Calculated properties

[r²SCAN] AlTa2O6 (20-1) (P21/c, monoclinic): surface formation energy = 1.24 J/m2
[r²SCAN] Ta4BeAl (P4/mcc), (201) surface: surface formation energy = 2.97 J/m2
[r²SCAN] In6ReO12 (21-31) (R-3, rhombohedral): surface formation energy = 0.92 J/m2
[r²SCAN] SrNdInO4 (I4mm), (110) surface: surface formation energy = 0.70 J/m2